Q: What does r²SCAN give for trigonal Ti3Ge2N2 (P-3m1, #164)?
A: The magnetic moment is 0.0 μB per atom.

Q: What does r²SCAN give for ZnWN2 (P63mc)?
A: The magnetic moment is 0.0 μB per atom.